First-principles data

## Si(100)-(2×1):H surface (one H per dimer atom) after substitution of F for H at 3.4 sites/nm², recoil ejection of F from the surface, kick along the outward normal to the F atom, which has 1 F-Si bond to the surface and is outermost, 1.18 nm² cell at 0 K
DFT-r2SCAN results
r(F–Si) of the bond to the substrate prior to the kick: 1.62 Å
pre-recoil Bader charge Q_B of the F that receives the kick: -0.86 e